First-principles data

| Formula | Symmetry | Functional | Bulk modulus [GPa] | observed |
|---|---|---|---|---|
| B1 BaSe | - | DFT-PBE | 36 | bulk modulus 36 GPa (NaCl type, mean cation polyhedral modulus, equals crystal's by symmetry) |
| Li2TaNbO6 | Pmm2, orthorhombic | MACE-MPA-0+D3(BJ) (machine-learned potential) | 118 | - |
| B2Al3P4As | R3m | DFT-PBEsol | 98 | - |
| WTaGe2Si2 | P4mm | MACE-MPA-0 (machine-learned potential) | 175 | - |